interstitial B at the coincidence interface of B20 CoSi(001) with Ta-terminated WC-type TaN(0001) (Γ = 1/1.54 atoms/nm², 8:21 interface supercell, twisted by 0°, TaN lattice strained -0.5% and -1.5%) was studied in RPBE (remark: the same calculation in r2SCAN missed its lab check; an idealized interface, with no sites tried inside the TaN; the interface was relaxed in a higher electronic state; the host has moments that may be an artifact; the conductor would break within itself first), where its Δ(2γ_int) per solute atom in the Rice-Wang model, solute on the CoSi fracture surface (negative = embrittling) equals 0.80 eV.